First-principles data

SrLaPt2Zn2 [#164] by DFT-r2SCAN -> total DOS at the Fermi energy calculated with SOC 0.67 per eV per atom
Y2Pd3PtAl2 [#156] by DFT-r2SCAN -> Pt–Al nearest-neighbor distance 2.58 Å, Pd–Al nearest-neighbor distance 2.60 Å, Y–Pd nearest-neighbor distance 2.93 Å, Y–Pt nearest-neighbor distance 2.95 Å
ScMgAg [P-62m] by DFT-r2SCAN -> avg. Bader vol. (Sc) 13.9 Å^3, avg. Bader vol. (Mg) 8.0 Å^3, avg. Bader vol. (Ag) 40.3 Å^3
NbFe4P2 [#136] by DFT-r2SCAN -> density of electronic states at ε_F 0.56 per eV per atom
filled skutterudite LaFe4P12 by DFT-r2SCAN -> number of 3p electrons per phosphorus atom in filled states 3.4, phosphorus 3p band centre (filled states only, Fermi level at zero) -3.85 eV
HgIn [#166] by DFT-r2SCAN -> ρλ figure of merit along the worst transport axis 8.98 ×10⁻¹⁶ Ω m²
W2Cr4Al3C3 [C2/c] by DFT-r2SCAN -> net magnetic moment μ 0.00 μB per atom
Rb2SnSeS2 [#12] by r2SCAN+rVV10 -> theoretical smallest direct gap 2.56 eV, theoretical band-gap energy (incl. SOC) 2.41 eV